DFT results

Q: What does r2SCAN+U give for Y2NiCoO6 (P2_1/c)?
A: The electron effective mass m* is 2.00 m_0.

Task: estimate the r²SCAN result for BaBiPtO6 (P312).
Answer: logarithmic derivative of the magnetic moment with respect to volume 0.07 and bulk modulus −V(∂P/∂V) 81.5 GPa

Task: estimate the r2SCAN+rVV10 result for Na2Se·5H2O (Cmcm).
Answer: ΔEf -1.13 eV/atom

Task: estimate the r²SCAN result for CsNa3U4Mo2O20 (P-1).
Answer: single-crystal elastic constant C11 39.5 GPa, single-crystal elastic constant C12 18.4 GPa, single-crystal elastic constant C13 24.9 GPa, single-crystal elastic constant C22 121 GPa, single-crystal elastic constant C23 47.8 GPa and single-crystal elastic constant C33 105 GPa

Q: What does r²SCAN give for Y2TaIr3 (P63/mmc)?
A: The mean atomic volume is 18.7 Å³ per atom.

Q: What does r²SCAN give for K2InPuO6 (Fm-3m)?
A: The ΔE_hull is 2 meV per atom, the cohesive energy per atom is 4.63 eV/atom, the ρ is 6.15 g/cm3 and the ΔEf with SOC is -2.256 eV/atom.

Task: estimate the r2SCAN+U result for Ba4MnSb3O12 (Im-3m).
Answer: highest spin moment in any atom-centred sphere 4.20 μB

Q: What does r²SCAN give for VCr2C (Cmcm)?
A: The bulk elastic modulus is 302 GPa.

Task: estimate the r2SCAN shifted to the HSE06 gap result for gold(III) oxide (Au2O3) (Fdd2).
Answer: computed absorption onset relative to the band gap 0.31 eV, direct absorption edge (α = 10 μm⁻¹) 3.28 eV, coefficient of direct absorption for 589 nm light 0.00 per μm and maximum theoretical PV efficiency for a 0.5-micrometer-thick absorber (direct absorption only) 5.6 %

Task: estimate the r²SCAN result for Ba4Pt3Ga (Pmm2).
Answer: ratio of absorption cross-section to particle volume for a small sphere suspended in water at wavelengths of 400 to 700 nm 17 μm²/μm³ and ratio of absorption cross-section to particle volume for a small sphere suspended in water at wavelengths of 700 to 1350 nm 7.4 μm²/μm³

Q: What does r²SCAN give for CaNi2P4 (I4/mmm)?
A: The modulus of rigidity (G) is 49.2 GPa, the Young's modulus is 129 GPa, the Poisson ratio is 0.31, the ρ is 4.09 g/cm3, the bulk modulus −V(∂P/∂V) is 115 GPa and the universal anisotropy index A^U is 0.35.

Q: What does r²SCAN give for Cu3Zn(OH)6Cl2 (R-3m)?
A: The dE_g/dP is 8.1 meV/GPa, the computed band gap volume deformation potential is -0.60 eV, the computed direct-gap volume deformation potential aV is -0.60 eV, the logarithmic derivative of the magnetic moment with respect to volume is -0.01 and the bulk modulus −V(∂P/∂V) is 73.7 GPa.

Task: estimate the r²SCAN result for Y5Cu2Al (I4/mcm).
Answer: electronic DOS at the Fermi energy 1.16 per eV per atom

Q: What does r²SCAN give for Sr2Ir2ZnGa (Ibam)?
A: The computed bandgap energy is 0.00 eV.

Q: What does r²SCAN give for Sr5Pb3 (I4/mcm)?
A: The (ρλ)_max (worst transport axis) is 298 ×10⁻¹⁶ Ω m².

Q: What does r²SCAN give for C8H8Cl2N4Zn (Ccce)?
A: The r2SCAN-calculated gap in the absence of spin-orbit effects is 2.50 eV.

Task: estimate the r²SCAN result for La2Cu7Ga3 (P2/m).
Answer: mean atomic volume 16.4 Å³ per atom

Q: What does r²SCAN give for PrCo2B2 (I4/mmm)?
A: The mean net atomic charge of Pr from Bader analysis is 1.57 e, the mean net atomic charge of Co from Bader analysis is -0.17 e and the mean net atomic charge of B from Bader analysis is -0.62 e.

Q: What does r²SCAN give for CoAsP (P21)?
A: The effective electron mass at 9° to the ab-plane normal is 0.65 m_0, the conduction-band effective mass at 9° from the a axis is 0.99 m_0 and the electron effective mass along b is 2.6 m_0.

Task: estimate the r2SCAN+rVV10 result for ZnF2·2H2O (C2/m).
Answer: me* (DOS) 0.47 m_0, NC (300 K) 8.2e+18 per cm³, E_CB2 − E_CB1 4.18 eV, hole effective mass mh* 2.7 m_0, effective hole mass for density of states calculations 7.7 m_0 and Nv at 300 K 5.3e+20 per cm³

Task: estimate the r²SCAN result for Sr2Ni3GaGe4 (P-4m2).
Answer: single-crystal elastic constant C11 155 GPa, single-crystal elastic constant C12 42.8 GPa, single-crystal elastic constant C13 66.7 GPa, single-crystal elastic constant C33 145 GPa, single-crystal elastic constant C44 48.2 GPa and single-crystal elastic constant C66 32.9 GPa

Task: estimate the r²SCAN result for Ta2NbRh (Fm-3m).
Answer: electronic DOS at the Fermi energy 0.49 per eV per atom

Task: estimate the r²SCAN result for Sc6CoBi2 (P-62m).
Answer: color coordinate L* 72, CIELAB a* 3, yellowness (b*) 1 and CIE 1976 a,b chroma 3

Task: estimate the r²SCAN result for AgWAsO6 (P-31c).
Answer: ΔE_hull 100 meV per atom, cohesive energy per atom 4.89 eV/atom, ρ 6.77 g/cm3 and ΔEf with SOC -1.469 eV/atom